First-principles data

Crystal	Space group	System	Theory	Remark	Result
marcasite FeS2	-	P_S defect	r2SCAN with HSE06 band edges	further charges may be stable	emission linewidth at 300 K for electron capture by the 0 charge state 0.32 eV
MoO3	P63/m	O vacancy, site 6h at 0.01 0.28 0.25	r2SCAN with HSE06 band edges	further charges may be stable	free-to-bound emission linewidth at 300 K (hole capture in charge state +1) 0.69 eV
6H-ZnS	-	S_i defect	r2SCAN with HSE06 band edges	-	free-to-bound emission linewidth at 300 K (hole capture in charge state -2) 0.43 eV
ordered In0.5Al0.5P	I-42d, no. 122	Va_In defect	r2SCAN with HSE06 band edges	further charges may be stable	free-to-bound emission linewidth at 300 K (hole capture in charge state -2) 0.26 eV
manganese phosphide (MnP4)	Cc, no. 9	S_P defect, Wyckoff site 4a, x = 0.2, y = 0.25, z = 0.44	r2SCAN with HSE06 band edges	further charges may be stable	free-to-bound emission linewidth at 300 K (hole capture in charge state 0) 0.34 eV
SrZr(PO4)2	P-1, no. 2	Mn_Zr defect	r2SCAN with HSE06 band edges	further charges may be stable	emission linewidth at 300 K for electron capture by the 0 charge state 0.89 eV
thulium actinium tungsten oxide (TmAcWO6)	P312, no. 149	Zr_Ac defect	r2SCAN with HSE06 band edges	further charges may be stable	free-to-bound emission linewidth at 300 K (hole capture in charge state 0) 0.71 eV
wolframite-type ZnWO4	-	Sm_Zn defect	r2SCAN with HSE06 band edges	further charges may be stable	free-to-bound emission linewidth at 300 K (hole capture in charge state 0) 0.58 eV
4H-SiC	P6_3mc, no. 186	Sr_Si defect, Wyckoff site 2a, x = 0, y = 0, z = 0	r2SCAN with HSE06 band edges	further charges may be stable	emission linewidth at 300 K for electron capture by the 0 charge state 0.39 eV
ordered Mg0.125Zn0.875Se	F-43m, no. 216	Ta_Mg defect	DD-RSH-CAM	-	emission linewidth at 300 K for electron capture by the +2 charge state 0.31 eV
alpha-Zn2V2O7	C2/c, no. 15	Va_O defect, Wyckoff position 8f (0.22, 0.42, 0.11)	r2SCAN with HSE06 band edges	further charges may be stable	free-to-bound emission linewidth at 300 K (hole capture in charge state +1) 0.64 eV
ordered Mg0.5Zn0.5Se	P3m1, no. 156	Se_i defect	r2SCAN+rVV10 with HSE06 band edges	-	emission linewidth at 300 K for electron capture by the +1 charge state 0.32 eV
GeS2	I-42d, no. 122	N_S defect	r2SCAN with HSE06 band edges	-	emission linewidth at 300 K for electron capture by the 0 charge state 0.47 eV
indium niobium oxide (InNbO4)	C2/m, no. 12	Va_In defect	r2SCAN with HSE06 band edges	further charges may be stable	emission linewidth at 300 K for electron capture by the +1 charge state 0.83 eV
La(CN2)Cl	P21/m	La vacancy	r2SCAN with HSE06 band edges	-	emission linewidth at 300 K for electron capture by the -2 charge state 0.51 eV
barium strontium gold oxide (BaSr4Au2O8)	I4/mmm, no. 139	Li_Sr defect	r2SCAN with HSE06 band edges	further charges may be stable	emission linewidth at 300 K for electron capture by the 0 charge state 0.52 eV
Rb2NaHoF6	I4/m	O on F's site, site 4e at 0 0 0.26	r2SCAN with HSE06 band edges	-	free-to-bound emission linewidth at 300 K (hole capture in charge state -1) 0.80 eV
cristobalite-like GeSe2	I-42d, no. 122	As_Ge defect	DD-RSH-CAM	-	free-to-bound emission linewidth at 300 K (hole capture in charge state 0) 0.45 eV
Cu3NbSe2S2	Cmm2, no. 35	F_S defect	r2SCAN with HSE06 band edges	-	free-to-bound emission linewidth at 300 K (hole capture in charge state 0) 0.32 eV
RbCu2VS4	Ama2	Mg on Cu's site, site 4a at 0 0 0.26	r2SCAN with HSE06 band edges	-	emission linewidth at 300 K for electron capture by the +1 charge state 0.25 eV
Bi4Ge3O12	I-43d	Al on Ge's site	r2SCAN with HSE06 band edges	further charges may be stable	emission linewidth at 300 K for electron capture by the 0 charge state 0.63 eV
CdInPSe	R3m, no. 160	Cr_In defect	r2SCAN+rVV10 with HSE06 band edges	further charges may be stable	emission linewidth at 300 K for electron capture by the +1 charge state 0.28 eV
beta-TaON	-	N_O defect	r2SCAN with HSE06 band edges	further charges may be stable	emission linewidth at 300 K for electron capture by the 0 charge state 0.48 eV
CaTiTeO6	P312	Al on Ti's site	r2SCAN with HSE06 band edges	-	emission linewidth at 300 K for electron capture by the 0 charge state 0.71 eV